Within DFT-PBEsol, CsTaS3 (P63mc) (-2% biaxial strain in the (0001) plane) is found to have an energy relative to the unstrained cell of 3.076 meV/atom and a mean in-plane stress, positive in tension of -0.987 GPa.

Within PBE0@PBE, SnGeO2 (P4/nmm) (+3% uniaxial strain along [110]) is found to have a theoretical band gap of 2.35 eV.

Fe3PtNi (P4mm) was studied in PET-OMat-S (machine-learned potential), where its formation energy equals -0.07 eV/atom.

Ta2WN3 (P-6) (-0.75% strain applied along the [0001] axis) was studied in PET-OMAD-S (machine-learned potential), where its volume equals 11.0 Å³/atom.

NiCu2Zn (P4/mmm) (+3% [001] uniaxial strain, lateral dimensions fixed) was studied in DFT-PBEsol, where its density of states within about 0.2 eV of the Fermi level equals 0.297 states/eV per atom, its energy relative to the unstrained cell equals 6.652 meV/atom and its uniaxial stress, positive in tension equals 6.308 GPa.

Within DFT-r2SCAN, LiGaO2 (P6_3/mmc) is found to have a formation energy of -1.97 eV/atom.

Within DFT-PBEsol, rutile-type RuO2 (+1.2% (001) biaxial strain) is found to have a density of states within about 0.2 eV of the Fermi level of 0.609 states/eV per atom, an energy relative to the unstrained cell of 3.547 meV/atom and a mean in-plane stress, positive in tension of 4.767 GPa.

PbGeP2 (R3m) (at 3 GPa) was studied in rev-vdW-DF2, where its change in volume equals -9.196 %.

Within TPSS, Zr2CTe (P6_3/mmc) is found to have a density of states within about 0.2 eV of the Fermi level of 0.242 states/eV per atom.

AuPAsI (Pmm2) was studied in r2SCAN+rVV10 (remark: doubtful: it includes the strain energy of another functional's geometry), where its formation energy equals 0.31 eV/atom.

Within DFT-PBEsol, FeRu (R-3m) (remark: not the ground state) is found to have a volume of 12.2 Å³/atom.

Ge2Bi2Te5 (Cm) (-0.8% (001) biaxial strain) was studied in DFT-PBEsol, where its volume equals 31.0 Å³/atom.

Sn3ZnO4 (Pmm2) (+1% biaxial strain in the (001) plane) was studied in PBE+D3(BJ), where its volume equals 17.6 Å³/atom.

Within PBE+D3(BJ), WMoS3Se (Cm) (-3% (100) biaxial strain) (remark: doubtful) is found to have a mean electron effective mass of 0.46 m_e.

Within DFT-PBE, ordered In0.5Ga0.5As (C2) (C2 ordering) is found to have a formation energy of -0.28 eV/atom.

LiZnGa2 (P2/m) was studied in SCAN, where its density of states within about 0.4 eV of the Fermi level equals 0.259 states/eV per atom.

SiO2 (C2/c) (+0.8% strain applied along the [001] axis) was studied in non-SCC DFTB (tight binding), where its energy relative to the unstrained cell equals 0.104 meV/atom and its uniaxial stress, positive in tension equals 0.307 GPa.

Cr2O3 (R-3c) was studied in DFT-r2SCAN, where its largest spin moment on one atom equals 2.745 μB. Experiment gives it an ordered moment of 2.76 μB (for Cr, extrapolated to 0 K).

antiperovskite Fe3PdN (in the unit cell of Fe3NiN) was studied in DFT-PBEsol, where its density of states within about 0.2 eV of the Fermi level equals 0.942 states/eV per atom, its spin polarisation near the Fermi level equals -39.74 % and its largest spin moment on one atom equals 2.164 μB.

Within DFT-PBEsol, MgHf2O5 (Cmcm) (at a pressure of 5 GPa) is found to have a longest distance from O to its first shell of neighbours of 2.224 Å and a change in volume of -2.913 %.

TaIrO4 (P2_1/c) was studied in DFT-PBEsol, where its theoretical smallest direct gap equals 0.770 eV.

wurtzite CdS (+1.2% strain applied along the [0001] axis) was studied in DFT-PBE, where its theoretical smallest direct gap equals 1.186 eV. When unstrained CdS (P63mc) is measured, the band gap is 2.41 eV.

Within DFT-PBE, SnSi5C6 (P3m1) (+2.4% [0001] uniaxial strain, lateral dimensions fixed) is found to have a mean electron effective mass of 0.44 m_e.

Within DFT-r2SCAN, WRuCuAl (Pmmm) (at a pressure of 7.5 GPa) is found to have a longest distance from Al to its first shell of neighbours of 3.031 Å and a change in volume of -2.999 %.

Within DFT-PBE, ordered Sn0.75Ge0.25O2 (I-42m) is found to have a theoretical band gap of 1.04 eV.

ScInGa2O6 (P-3m1) was studied in DFT-HSE06, where its theoretical band gap equals 3.89 eV.

Within DFT-r2SCAN, MoGeSi (Cm) is found to have a density of states within about 0.2 eV of the Fermi level of 0.085 states/eV per atom.

Within DFT (LDA), Ta3Ge2Si (P-3m1) is found to have a density of states within about 0.2 eV of the Fermi level of 0.668 states/eV per atom.

BCT-ZnO (-0.75% strain applied along the [100] axis) was studied in PET-OMat-S (machine-learned potential), where its energy relative to the unstrained cell equals 0.171 meV/atom and its uniaxial stress, positive in tension equals -0.546 GPa.

SrRuO3 (Cmcm) was studied in rSCAN, where its theoretical band gap equals 0.00 eV. Measurements on SrRuO3 (Pnma) find a band gap of 0 eV (a metal, no gap).

MoSTe (Cm) was studied in DFT-r2SCAN, where its theoretical smallest direct gap equals 1.111 eV.

AuO2F6 (P-1) (-1% uniaxial strain along [100]) was studied in r2SCAN+D3(BJ) (remark: doubtful: the average over energy may be far from the value at the Fermi level itself, and can even change the other way), where its density of states within about 0.2 eV of the Fermi level equals 0.695 states/eV per atom.